First-principles data

formula & symmetry & theory & remark & ΔHf [eV atom⁻¹] \\
\hline
BiAlPAs & No. 115 & SCAN & doubtful: it includes the strain energy of another functional's geometry & 0.0 \\
ZnHgTi2O6 & R3 & MACE-MPA-0 (machine-learned potential) & - & -2.3 \\
PbGe4C & P3m1 & r2SCAN meta-GGA & - & 0.5 \\
LuYInGa & No. 99 & MACE-MPA-0 (machine-learned potential) & doubtful: it relaxed to a cell whose proportions differ from the given one's by over 8% & -0.5 \\
AgGaSeTe & No. 24 & DFT-LDA & - & -0.3 \\
Cu2PbSe2Te & No. 44 & r2SCAN-L & doubtful: it includes the strain energy of another functional's geometry & -0.2 \\
In3GaAlSb5 & No. 44 & optB88-vdW & doubtful: it includes the strain energy of another functional's geometry & -0.1 \\
Li5Se & No. 189 & MACE-MPA-0 (machine-learned potential) & - & -0.5 \\
Ti2AlO & No. 194 & SCAN & doubtful: it includes the strain energy of another functional's geometry & -1.6 \\
iridium trioxide (IrO3) & No. 167 & DFT-LDA & doubtful: it includes the strain energy of another functional's geometry & -1.0 \\
Ni6AlSi & P4/mmm & r2SCAN+rVV10 & - & -0.4 \\
YSc2Ga3N6 & No. 164 & PET-OMat-S (machine-learned potential) & - & -0.9 \\
CdBePH & No. 156 & r2SCAN meta-GGA & - & 0.0 \\
lithium aluminum disulfide (LiAlS2) & No. 166 & DFT (PBEsol) & - & -1.1 \\
Sr2RuCuSi2 & No. 115 & DFT (PBEsol) & - & -0.4 \\
CsAuCl6 & R-3 & r2SCAN meta-GGA & - & -0.8 \\
Rh4Sn3Pb5 & No. 215 & r2SCAN-L & - & -0.2 \\
MgNiCuZn & No. 216 & DFT (PBEsol) & - & -0.1 \\
Ti3Cu & No. 225 & r2SCAN-L & doubtful: the cells may be in different spin or electronic states, so their differences needn't come from the stated change & 0.0 \\
Gd3RbK2S6 & No. 12 & HSE06 hybrid DFT & - & -2.0 \\
Ru3Zn & P4/mmm & SCAN & doubtful: it includes the strain energy of another functional's geometry & 0.1 \\
Tl2GeSeTe & No. 11 & LAK & doubtful: it includes the strain energy of another functional's geometry & -0.3 \\
Ca5AsP7 & No. 8 & PET-OMat-S (machine-learned potential) & - & -0.9 \\
MgSc2In & No. 63 & r2SCAN meta-GGA & - & -0.4 \\
Zn3Sn2Te5 & C2/m & rev-vdW-DF2 & doubtful: it includes the strain energy of another functional's geometry & -0.2 \\
ordered Sc0.5In0.5N & No. 59 & DFT (PBEsol) & - & -0.9 \\
CaSb2S3O & Cm & SevenNet-0 (machine-learned potential) & - & -1.0 \\
ordered Al0.25Ga0.75N & No. 38 & MACE-MPA-0 (machine-learned potential) & - & -0.7 \\
Pb3HgSTe3 & R3m & WC & doubtful: it includes the strain energy of another functional's geometry & -0.3 \\
Ag2Hg2P2Se3S5 & No. 1 & PET-OMAD-S+D3(BJ) (machine-learned potential) & - & -0.2 \\
Hf2Zr2O & No. 123 & r2SCAN meta-GGA & - & -1.1 \\
Rh6ZnAgGa4 & No. 139 & PET-OMat-S (machine-learned potential) & - & -0.5 \\